Calculated properties

| formula | space group | functional | remark | alloy formation enthalpy from the I-42d parent compounds SnS2 and SnSe2 [meV atom⁻¹] |
|---|---|---|---|---|
| Sn2SeS3 | P1 | PBE0 | doubtful: it includes the strain energy of another functional's geometry | 0.719 |